DFT results

AgLaTi2O6 (space group R32)
functional: r2SCAN
formation energy: -2.98 eV per atom

MgAl2SiP4 (space group Cmc2_1)
functional: r2SCAN
formation energy: -0.60 eV per atom

Hf-Re compound Hf5Re2 (space group P6_3/mmc)
functional: r2SCAN
formation energy: -0.09 eV per atom

KCo2F7 (space group C2/m)
functional: r2SCAN+U
formation energy: -2.32 eV per atom

strontium uranium oxide SrU2O6 (space group P3_112)
functional: r2SCAN
formation energy: -3.52 eV per atom

Li2AuO2 (space group C2/m)
functional: r2SCAN
formation energy: -1.34 eV per atom

mercury(II) orthoborate (Hg3(BO3)2) (space group R-3c)
functional: r2SCANh
formation energy: -1.42 eV per atom

YHfNbO6 (space group P312)
functional: PBE
formation energy: -3.19 eV per atom

silver platinum bromide Ag2PtBr6 (space group R-3)
functional: r2SCAN+rVV10
formation energy: -0.41 eV per atom
experiment: Ag2PtBr6 (phase not stated): formation enthalpy = -398 kJ/mol (single crystal, 298 K)

m-Ni4B3
functional: PBE
formation energy: -0.28 eV per atom
experiment: Ni4B3 (orthorhombic, Pnma): formation enthalpy = -179.1 kJ/mol, or -0.2652 eV/atom (298 K)

RbMn2(PO4)2 (space group P-1)
functional: r2SCAN
formation energy: -2.30 eV per atom

hafnium nickel silicide HfNi2Si4 (space group Cmcm)
functional: r2SCAN
formation energy: -0.53 eV per atom

potassium pentafluoromanganate(III) (K2MnF5) (space group P4/mmm)
functional: r2SCAN+U
formation energy: -2.98 eV per atom

cesium silver chromium sulfide Cs2Ag2CrS4 (space group Fddd)
functional: r2SCAN+rVV10
formation energy: -0.84 eV per atom

NaAgAs2S4 (space group P1)
functional: r2SCAN
formation energy: -0.41 eV per atom

half-Heusler MgCuBi (space group F-43m)
functional: PBE
formation energy: -0.13 eV per atom

gadolinium cobalt germanide GdCoGe (space group Pnma)
functional: r2SCAN
formation energy: -0.57 eV per atom

Hf-Mn-Ir compound Hf2MnIr (space group Cmcm)
functional: r2SCAN
formation energy: -0.61 eV per atom

rock salt rubidium fluoride
functional: HSE06
formation energy: -2.73 eV per atom
experiment: formation enthalpy = -549 kJ/mol (298 K)

ThCr2Si2-type KNi2Se2 (space group I4/mmm)
functional: PBE
formation energy: -0.52 eV per atom

FeZrSbO6 (space group P312)
functional: r2SCAN+U
formation energy: -2.36 eV per atom

NaFeP (space group P4/nmm)
functional: r2SCAN+rVV10
formation energy: -0.47 eV per atom

KRh2P2 (space group I4/mmm)
functional: r2SCAN
formation energy: -0.85 eV per atom

cesium dichlorobromide (CsBrCl2) (space group Pa-3)
functional: r2SCAN
formation energy: -1.26 eV per atom

KPt2ScTe6 (space group P-31m)
functional: r2SCAN+rVV10
formation energy: -0.72 eV per atom

Be2SbF7 (space group C2/m)
functional: r2SCAN
formation energy: -3.03 eV per atom

manganese antimonate (MnSb2O6) (space group P4_2/mnm)
functional: r2SCAN
formation energy: -1.68 eV per atom

cadmium arsenide (Cd3As2) (space group Pn-3m)
functional: r2SCAN+rVV10
formation energy: 0.02 eV per atom
experiment: Cd3As2 (tetragonal, I41/acd): formation enthalpy = -9.1 kcal/mol (298 K)

Sr2C6(CO3)I2 (space group Amm2)
functional: r2SCAN+rVV10
formation energy: -1.24 eV per atom

platinum palladium silicide Pt2PdSi (space group Imma)
functional: r2SCAN
formation energy: -0.55 eV per atom

Th-Co-Cu compound Th2Co15Cu2 (space group R-3m)
functional: PBE
formation energy: -0.09 eV per atom

barium plutonium tantalum oxide Ba2PuTaO6 (space group Fm-3m)
functional: r2SCAN
formation energy: -3.31 eV per atom